DFT results

Compound; measured; Theory; Result
Fm-3m Ag(100) on P42/mnm RuO2(110); -; r2SCAN+rVV10; "work of separation (WoS) 1.43 J/m^2; shortest interatomic distance across the interface 2.09 angstrom; work function of Ag minus that of RuO2 -1.23 eV"
cubic Ge (110) with a cubic CdS (110) overlayer; the interface of Ge with CdS: valence band offset 1.75 eV (Ge's edge is the higher, amorphous Ge on cleaved CdS, photoemission), conduction band offset 0 eV (in size, amorphous Ge on cleaved CdS, photoemission); r2SCAN+rVV10 with HSE06 band edges; "barrier height for holes going from CdS to Ge -1.90 eV; barrier height for electrons going from Ge to CdS -0.465 eV"